The (0001) surface of Hg3Ti6N4 [R-3m] was studied in DFT-PBEsol, where its work function equals 4.61 eV. Within DFT-r2SCAN, a L21 Ru$_2$HfSn(331) slab is found to have a work function of 4.16 eV. Within DFT-r2SCAN, the (10-17) surface of Zr2Fe3Pd [R-3m] is found to have a work function of 3.74 eV. a Zr$_4$SnC$_3$(10$\bar{1}$2) slab [P6$_3$/mmc, No. 194] was studied in DFT-r2SCAN, where its work function equals 3.41 eV.